Sc₄B₂N₃ (space group P3̄m1) was studied in r2SCAN, where its formation energy from the elements equals -1.7 eV per atom.

ZnCs₂Te₂ (space group P4̄m2) was studied in r2SCAN+rVV10, where its ρ_calc equals 5.11 g/cc, its energy relative to competing phases equals 168 meV/atom and its cohesive energy equals 2.56 eV per atom.

Experimentally, Ge (Fd-3m) has a shear modulus of 54.8 GPa and a Young's modulus of 132 GPa. Ge (space group P6122) was studied in r2SCAN+rVV10, where its rigidity modulus equals 44 GPa and its E equals 107 GPa.

Within LDA, the (1 1 1) facet of RuV₃Si₈ (space group P4/mmm) is found to have a work function Φ of 5.1 eV.

ZrZnK₂SeS₃ (space group Cm) was studied in DD-r2SCANH with spin-orbit coupling, where its DD-r²SCANH direct–fundamental gap difference E_g,dir − E_g equals 0.00 eV.

InMg₄SbTe₄ (space group C222₁) was studied in HSE06, where its calculated E_gap equals 1.9 eV.

Within r2SCAN+rVV10, Cd₈Hg₂₂AgGdS₃₂ (space group P4̄2m) is found to have a formation energy from the elements of -0.4 eV per atom.

Within r2SCAN, CuTi10N8 (space group P1) is found to have a formation energy from the elements of -1.6 eV per atom.